Simulation summary

The point defect Nb$_{i}$ in Si-I (charge +1, spin 1, about C3v symmetry, nucleus: Si with 4 Si at 2.35 to 2.36 Å, 5.95 Å from the atom with the most spin, mean of 6 alike) was studied in hybrid DFT (HSE06) (remark: sensitive to the k-mesh; the isotropic part lacks core polarization), where its principal ²⁹Si hyperfine value (smallest in size) equals -2.92 MHz, its principal ²⁹Si hyperfine value (middle in size) equals -2.98 MHz and its principal ²⁹Si hyperfine value (largest in size) equals -4.36 MHz.
An O atom (bonded to 1 In, 1 Ga and 2 Zn; to 1 In and 2 Zn without the defect; 3.94 Å from the defect) at interstitial H (charge -1; as a hydroxyl; nearest metals Ga at 2.5 Å, Ga at 2.5 Å, Ga at 2.8 Å, Ga at 2.9 Å and In at 3.0 Å) in amorphous InGaZnO4 was studied in HSE06 on r²SCAN geometries (remark: such values missed their lab check; a learned potential made the glass; metals trap two of the electrons, and in HSE06 such forms are almost never as stable as charge +1; includes a lasting rearrangement of the glass), where its quadrupole coupling C_Q of ¹⁷O equals -3.86 MHz.
an adlayer of CH on W(110) (1.14 nm² cell) was studied in RPBE//rev-vdW-DF2, where its mean formation energy per adsorbate (14.1 per nm², against CH4(g) and H2(g)) equals 1.42 eV.
Within ωB97M-V//ωB97X-D3(BJ), the gas-phase dissociative ionization e⁻ + Ir(acac)(C4H6) → Ir(C4H6)⁺ + acac + 2 e⁻ (acac: acetylacetonato, ligand: butadiene) (remark: not checked against measurements) is found to have a thermochemical threshold energy at 0 K of 11.38 eV.
Within B2GP-PLYP-D3(BJ)//ωB97X-D3(BJ), the gas-phase dissociative electron attachment e⁻ + TeO → Te⁻ + O (remark: not checked against measurements) is found to have a thermochemical threshold energy at 0 K of 1.88 eV.
Within r²SCAN+rVV10, wurtzite AlN alloyed with Zn and Ti at 12.5% and 12.5% of the cation sites, respectively (zero pressure, single Al$_{36}$Zn$_6$Ti$_6$N$_{48}$ SQS realization, uniform (no nucleation or domain walls) switching through the layered hexagonal structure) (remark: not checked against measurements) is found to have a switching barrier of 158.1 meV per formula unit, an energy of the reversed state relative to the start, with the dopants left in place of -4.3 meV per formula unit and a spontaneous polarization (half the charge switched along c) of 129.3 μC/cm².
the first transition state in the aqueous cleavage of the Si-O bond of Si(CH2NH2)(OH)2-OSiH3 (a cluster model of a low-k film or a silane's monolayer) by water (3 further explicit waters, in pure water, associative path; at this point: Si-O forms and H transfer) was studied in B3LYP-D4/C-PCM, where its Si-O distance (bond to the leaving group) equals 1.667 Å, its magnitude of the imaginary frequency equals 167 cm-1, its Si-O distance (forming bond) equals 2.408 Å and its angle between the forming bond and the bond to the leaving group equals 176 degrees.
The (V$_{O}$ + H$_{i}$) complex in beta-Ga$_2$O$_3$ (space group C2/m, no. 12) (3-fold Ga-coordinated O site, mean distance 1.91 Å, total magnetic moment 1 μB for q = +2 and 0 μB for q = +1, metastable configuration for q = +1) was studied in DFT (r2SCAN) (remark: one charge is never the lowest (negative U); the pair isn't bound at some charges; such barriers missed their lab check, and real ones can be far lower), where its classical capture barrier from the configuration-coordinate curves (electron capture at charge +2) equals 0.11 eV and its Marcus capture barrier (electron capture at charge +2) equals 0.07 eV.
Within r²SCAN + transition-state theory with a kT/h prefactor, a-ZrO$_2$/a-SiO$_2$ interface with a nearby oxygen vacancy (2.0 Å into the amorphous ZrO2 from interface 1, total charge +1, reaction: H in the O vacancy → the vacancy + H on a nearby anion) (remark: one path at one site in one model; the products have a lower arrangement; not checked against measurements) is found to have a log10 of the zero-point-corrected reverse rate per second (at 125 °C) of 11.0 and a log10 of the zero-point-corrected reverse rate per second (at 400 °C) of 12.0.
Within r²SCAN+rVV10, layered hexagonal (held flat) Al0.67Sc0.33N with O on 6.25% of the anion sites and compensating vacancies on 2.08% of the cation sites (stress-free, one quasi-random Al31Sc16N45O3 cell) is found to have an effective coordination number of Al of 4.5, a mean bond length of Al of 1.969 Å, an effective coordination number of Sc of 4.8, a mean bond length of Sc of 2.102 Å, an effective coordination number of N of 4.5 and a mean bond length of N of 2.009 Å.
Within optB88-vdW//rev-vdW-DF2, the reaction Ir(MeCp)(chd)* → Ir(cyclo[CH2CHCHCHCHCH])(MeCp)* + H* on Ir(111) precovered with 3.7 NH per nm² (1.61 nm² cell, chd: 1,3-cyclohexadiene) (remark: the same calculation in rev-vdW-DF2 missed its lab check on clean surfaces' barriers; the barrier may be too high, as the path starts above the reactants' lowest state; the layer rearranges into a higher form than its reference, and a lower one may exist; the search may have missed a lower arrangement of the layer) is found to have an activation barrier from the adsorbed reactant of 1.47 eV and an energy of the transition state relative to the gas-phase reactant of 0.33 eV.
Within RPBE ΔSCF on r²SCAN+rVV10 geometries, a C atom (bonded to O and Cr, and to Ni of the surface; one of 2 alike) of intact adsorbed Cr(CO)6 on clean NiAl(110) slab (surface coverage 1.08 nm⁻²) (remark: its lab check passed, but had no case like this; at best metastable, as a reacted form is lower) is found to have a core-level C 1s binding energy (from the Fermi level, calibrated to one measured line) of 285.40 eV.